{"compound": "aluminum monoxycarbide (Al₂CO)", "space_group": "I-42d", "method": "r2SCAN meta-GGA", "distance to the convex hull [meV atom⁻¹]": 102, "atomization energy per atom [eV atom⁻¹]": 5.82, "D_calc [g/cm³]": 3.05, "experimental value": "Al2CO (wurtzite type, P63mc): density 3.09 g/cm³ (X-ray density, x-ray diffraction)"}
{"compound": "Hf₃Ni₂Zn₉", "space_group": "Immm", "method": "r2SCAN meta-GGA", "shortest Zn–Zn distance [angstrom]": 2.45, "Ni–Zn nearest-neighbor distance [angstrom]": 2.49, "Hf–Ni nearest-neighbor distance [angstrom]": 2.64, "Hf–Zn nearest-neighbor distance [angstrom]": 2.85}
{"compound": "SrSnVO₅", "space_group": "C2/c", "method": "r2SCAN+U", "electron effective mass [m_0]": 4.40}
{"compound": "CaFeCoSi₂", "space_group": "I-4m2", "method": "r2SCAN meta-GGA", "bulk elastic modulus [GPa]": 103}
{"compound": "Rb2ZrS3", "space_group": "Cmcm", "method": "r2SCAN+rVV10", "Zr–S nearest-neighbor distance [angstrom]": 2.35, "Rb–S nearest-neighbor distance [angstrom]": 3.32}
{"compound": "Cs2TiO2S", "space_group": "Cmcm", "method": "r2SCAN meta-GGA", "distance to the convex hull [meV atom⁻¹]": 0.0, "atomization energy per atom [eV atom⁻¹]": 4.79, "D_calc [g/cm³]": 4.50}
{"compound": "RbLiCrCl₆", "space_group": "C2", "method": "r2SCAN+U+rVV10", "net spin moment [μ_B/atom]": 0.22}
{"compound": "BaYPt₂Ga₂", "space_group": "P-3m1", "method": "r2SCAN meta-GGA", "real part of the dielectric function at 633 nm": -6.7, "imaginary dielectric function ε_2(633 nm)": 12}
{"compound": "K₂PbPaS₄", "space_group": "P2/m", "method": "r2SCAN+rVV10 shifted to the HSE06 gap", "refractive index approximately perpendicular to (001) at a wavelength of 589 nm": 2.19, "real part of the refractive index for E ∥ b at 589 nm": 2.36, "index of refraction at 4° to the a-axis for a wavelength of 589 nm": 2.42}
{"compound": "LiRh", "space_group": "P-6m2", "method": "r2SCAN meta-GGA", "shear modulus G [GPa]": 50.6, "Young's modulus E [GPa]": 133, "Poisson's ratio": 0.31, "D_calc [g/cm³]": 6.95, "bulk modulus of elasticity [GPa]": 111, "A^U": 3.4}
{"compound": "SrCaAu2In4", "space_group": "Amm2", "method": "r2SCAN meta-GGA", "ρλ along the worst axis [×10⁻¹⁶ Ω m²]": 28.1}
{"compound": "CaRu(PO₄)₂", "space_group": "C2/m", "method": "r2SCAN meta-GGA", "principal EFG component V_zz at the Ca site [×10²¹ V/m²]": -4.06, "asymmetry parameter of the electric field gradient at Ca": 0.77, "magnitude of e²qQ/h at the Ca site [MHz]": 4.00, "highest nuclear quadrupole resonance frequency of calcium [MHz]": 0.803, "principal EFG component V_zz at the Ru site [×10²¹ V/m²]": -17.1, "asymmetry parameter of the electric field gradient at Ru": 0.78}
{"compound": "CuSnSbS₄", "space_group": "Imma", "method": "r2SCAN meta-GGA", "plasma frequency [eV]": 1.33, "Fermi velocity v_F (rms) [×10⁵ m/s]": 2.65, "λ × ρ_0 [×10⁻¹⁶ Ω m²]": 83.3, "min. plasma freq. [eV]": 1.27, "max. plasma freq. [eV]": 1.36, "product of resistivity and electron mean free path along the most favourable axis [×10⁻¹⁶ Ω m²]": 78.0}
{"compound": "YNbCo4B4", "space_group": "P4/mmm", "method": "r2SCAN meta-GGA", "shear modulus G [GPa]": 143, "Young's modulus E [GPa]": 346, "Poisson's ratio": 0.21, "D_calc [g/cm³]": 7.21, "bulk modulus of elasticity [GPa]": 196, "A^U": 0.26}
{"compound": "MgAu₄Zn₂Sn", "space_group": "R-3m", "method": "r2SCAN meta-GGA", "shear modulus G [GPa]": 12.6, "Young's modulus E [GPa]": 35.9, "Poisson's ratio": 0.43, "D_calc [g/cm³]": 12.2, "bulk modulus of elasticity [GPa]": 75.9, "A^U": 6.9}
{"compound": "LiBaSbS₃", "space_group": "Pbam", "method": "r2SCAN+rVV10", "distance to the convex hull [meV atom⁻¹]": 0.0, "atomization energy per atom [eV atom⁻¹]": 4.05, "D_calc [g/cm³]": 3.85, "ΔH_f (incl. SOC) [eV atom⁻¹]": -1.405}
{"compound": "trinickel silicide (Ni₃Si)", "space_group": "I4/mmm", "method": "r2SCAN meta-GGA", "principal EFG component V_zz at the Si site [×10²¹ V/m²]": -0.33, "asymmetry parameter of the electric field gradient at Si": 0.00}
{"compound": "K₅TcO₄F₂", "space_group": "Amm2", "method": "r2SCAN meta-GGA", "calculated minimum direct band gap [eV]": 1.48}
{"compound": "LaPdF₇", "space_group": "P2₁/c", "method": "r2SCAN+SOC", "spin splitting ΔE_VB [meV]": 0.00, "α (VB spin splitting) [eV Å]": 0.00, "SOC-induced conduction-band spin splitting [meV]": 0.00, "coefficient α of the linear-in-k spin splitting in the conduction band [eV Å]": 0.00}
{"compound": "LaRu₂Ga₂C", "space_group": "P4/mmm", "method": "r2SCAN meta-GGA", "interband ε_2 at 3 eV": 9.8, "interband ε_2 at 5 eV": 8.7}
{"compound": "Sr₂CaPbSe₄", "space_group": "P2/m", "method": "r2SCAN+rVV10 shifted to the HSE06 gap", "real part of the refractive index for E ∥ a at 589 nm": 2.64, "refractive index along c* at a wavelength of 589 nm": 2.68, "real part of the refractive index for E ∥ b at 589 nm": 2.69}
{"compound": "Ca2Pd3As", "space_group": "R-3m", "method": "r2SCAN meta-GGA", "hyperbolic bandwidth [eV]": 0.00, "⟨ε_2^inter⟩ (800–2500 nm)": 37}
{"compound": "Pd3Ag2Sb2", "space_group": "R-3m", "method": "r2SCAN meta-GGA", "bulk elastic modulus [GPa]": 108}
{"compound": "Ni₂TiSi", "space_group": "P6₃/mmc", "method": "r2SCAN meta-GGA", "11 component of the elastic stiffness tensor in Voigt notation [GPa]": 371, "12 component of the elastic stiffness tensor in Voigt notation [GPa]": 149, "13 component of the elastic stiffness tensor in Voigt notation [GPa]": 105, "33 component of the elastic stiffness tensor in Voigt notation [GPa]": 347, "44 component of the elastic stiffness tensor in Voigt notation [GPa]": 87.7}